Calculations on Pb2HgI4 (C2/m) with DFT (r2SCAN) yield a mean separation ⟨d⟩ between iodine and its 3 closest neighbors of 3.256 Å.
Calculations on Al3NiHf2 (R-3m) with DFT (LDA) (remark: without LO-TO splitting) yield a maximum zone-center phonon frequency (no LO-TO splitting) of 498 cm-1.
With r2SCAN+D3(BJ), we obtain for Pt2TaSSe5 (P3m1) (+1.6% biaxial strain in the (0001) plane, other dimensions held) a min. optical phonon freq. at Γ (imag. as negative) of 18.06 cm-1.
Calculations on Mo4W (R-3m) with PET-OMat-S (machine-learned potential) yield a min. optical phonon freq. at Γ (imag. as negative) of 167.9 cm-1.
With DFT (PBEsol), we obtain for Ag2RhBa (R-3m) a density of electronic states g(E) within roughly 0.2 eV on either side of the Fermi level of 0.524 states/eV per atom, an average Fermi velocity of 4.843 10⁵ m/s, a modulus of rigidity (Hill average) of 21.49 GPa, a Young's modulus (Voigt–Reuss–Hill average) of 57.26 GPa, an elastic tensor component C11 of 140.6 GPa and an elastic tensor component C12 of 54.51 GPa.
With DFT (PBEsol), we obtain for AlNiSc2 (Pmm2) a density of electronic states g(E) within roughly 0.2 eV on either side of the Fermi level of 0.529 states/eV per atom, an average Fermi velocity of 3.419 10⁵ m/s, a modulus of rigidity (Hill average) of 42.49 GPa, a Young's modulus (Voigt–Reuss–Hill average) of 109.3 GPa, a Voigt-Reuss-Hill Poisson ratio ν_VRH of 0.286 and an aggregate compressional wave velocity VP of 5.793 km s⁻¹.
Calculations on CaMg2PAs (P3m1) with DFT (PBEsol) yield a compression modulus of 56 GPa.
With DFT (LDA), we obtain for Se5S3 (P1) (remark: doubtful: it relaxed to a cell whose proportions differ from the given one's by over 8%) a cell volume per atom of 24.4 Å³ per atom.
With DFT (r2SCAN), we obtain for Sn3HfZn4O12 (P-1) (remark: doubtful: two programs disagree under PBEsol) a hole effective mass (harmonic mean over directions) of 2.290 m0.
Calculations on Zr3N2 (R-3m) (+2.4% uniaxial strain along [1-100]) with r2SCAN+SOC yield a calculated bandgap of 0.00 eV.
With MEAM (force field), we obtain for Cu3Pt2 (R-3m) an elastic tensor component C44 of 41.04 GPa, a Voigt-Reuss-Hill Poisson ratio ν_VRH of 0.371, an aggregate compressional wave velocity VP of 4.244 km s⁻¹, an isotropic aggregate VS of 1.922 km s⁻¹ and a Debye temperature ΘD from the average sound velocity of 271.1 K.
With DFT (r2SCAN), we obtain for LuO2 (C2/m) (remark: without LO-TO splitting) a maximum zone-center phonon frequency (no LO-TO splitting) of 914 cm-1.
Calculations on K2NaSb (F-43m) with DFT (r2SCAN) yield a hole effective mass (harmonic mean over directions) of 0.441 m0.
Calculations on Ta5HfN6 (P-6m2) with DFT (r2SCAN) yield a density of electronic states g(E) within roughly 0.4 eV on either side of the Fermi level of 0.192 states/eV per atom.
With hybrid DFT (HSE06), we obtain for W4SeTe7 (Cm) a calculated bandgap of 1.20 eV.
With r2SCAN+D3(BJ), we obtain for 3R-tantalum diselenide (R3m) a min. optical phonon freq. at Γ (imag. as negative) of 140.4 cm-1.